First-principles data

At the SevenNet-0 (machine-learned potential) level, MnVO3 (R-3) (on the lattice of MnNiO3) shows a G_H of 36.34 GPa, a Young's modulus (Voigt–Reuss–Hill average) of 104.3 GPa, a second-order elastic constant C11 of 357.4 GPa, a second-order elastic constant C12 of 289.4 GPa, a second-order elastic constant C13 of 235.8 GPa and a second-order elastic constant C33 of 260.8 GPa. At the MACE-MPA-0+D3(BJ) (machine-learned potential) level, B6As5N (P31m) shows a G_H of 83.61 GPa, a Young's modulus (Voigt–Reuss–Hill average) of 211.5 GPa, a second-order elastic constant C11 of 264.9 GPa, a second-order elastic constant C12 of 104.5 GPa, a second-order elastic constant C13 of 67.89 GPa and a second-order elastic constant C33 of 342.3 GPa.